First-principles data

Compound, Space group, System, Method, Remark, Result
monoclinic In3Ga2AlAs6, C2, -, DFT (r2SCAN), -, computed maximum bandgap in the neighbourhood of the Fermi energy 0.604 eV; computed HOMO-LUMO energy gap ΔE_HL 0.604 eV
triclinic MoReSn2S8, P1, -, HISS, -, density of states within about 0.4 eV of the Fermi energy 0.177 states/eV per atom
monoclinic BiMnSe3(0 1 0), P21/m, 7.3-Å-thick slab, hybrid DFT (HSE06), -, magnetization M 0.80 μ_B/atom
tetragonal CdCoOS, P4/nmm, -, DFT-PBEsol, -, formation energy from the elements -0.51 eV per atom
monoclinic InSbS2Se, P21/m, "2D sheet, layer number N = 1", r2SCAN+D3(BJ), -, cleaving energy 0.45 J m-2
monoclinic CaYAgS3(0 0 1), P21/m, 8.8-Å-thick slab, hybrid DFT (HSE06), -, surface energy γ 0.41 J m-2
orthorhombic Ir4MgCd2Si, Amm2, -, MACE-MPA-0 (machine-learned potential), doubtful: it relaxed to a cell whose proportions differ from the given one's by over 8%, mean atomic volume 15.5 Å³/atom
Cr2Hf2C3, C2/m, "(001) surface, 9.7 Å film", DFT-PBEsol, -, surface energy γ 2.45 J m-2
monoclinic Y2Sc2CdIn11, Cm, close dopant pair, r2SCAN+SOC, -, density of states within about 0.4 eV of the Fermi energy 0.399 states/eV per atom
cubic TaNbMoMn, F-43m, "neutral manganese vacancy, pure-element reservoirs, 32-atom supercell", PET-OMat-S (machine-learned potential), -, formation enthalpy 2.78 eV
Pd2Pt2SiGe, Imma, -, DFT-PBEsol, -, crystal density 12.83 g/cm3; ⟨d_NN⟩ 2.379 Å; lattice parameter a 5.376 Å; lattice parameter b 5.383 Å; lattice parameter c 12.59 Å; avg. distance from Ge to its 9 NNs 2.621 Å
Sr4PbS5, I4/m, "(110) surface, 13.3 Å film", BLYP, -, electron affinity (EA) 0.96 eV
cubic ordered Ta0.75Nb0.25Mo, Im-3m, -, hybrid DFT (HSE06), -, density of states within about 0.4 eV of the Fermi energy 0.668 states/eV per atom; highest zone-center phonon frequency of the computed cell 247.0 cm^-1; energy relative to the composition-weighted average of Ta3Mo5 and Ta3Nb5 in their Im-3m forms -47.04 meV per atom
ZrTiGe4O12, C2, "neutral Ge vacancy (site 1 of 2), 36-atom cell", vdW-DF, doubtful, computed maximum bandgap in the neighbourhood of the Fermi energy 1.060 eV
orthorhombic AgSbSe(0 1 0), Pnma, 8.6-Å-thick slab, DFT (LDA), -, WF 5.02 eV
rhombohedral InBP2(11-20), R3m, 9.1-Å-thick slab, DFT-PBEsol, -, electron affinity (EA) 4.39 eV